Simulation summary

* amorphous SiO2 surface bearing 4.1 OH groups per nm², reaction O-H* + Hf(MeCp)2Me(OMe) → O-Hf(MeCp)2Me* + MeOH (Hf(MeCp)2Me(OMe) = methoxo(methyl)bis(methylcyclopentadienyl)hafnium) at a full inhibitor layer of (dimethylamino)trimethylsilane (bound by SiMe3(NMe2) + H* → SiC3H9* + C2H7N; 2.8 per nm²), surface cell area 1.45 nm², p = 10 Pa: transition-state theory on ωB97M-V//r2SCAN+rVV10 (remark: not checked against measurements; a higher saddle may lie on the way; a spectator ligand has slipped on or left its metal; one patch of a glass that a learned potential made; the slab has a lower form; with estimated vibrations) log10 of the site-normalized net reaction rate in s⁻¹ at 150 °C, with competing channels neglected -30.2, log10 of the site-normalized net reaction rate in s⁻¹ at 250 °C, with competing channels neglected -25.4, log10 of the site-normalized net reaction rate in s⁻¹ at 350 °C, with competing channels neglected -22.1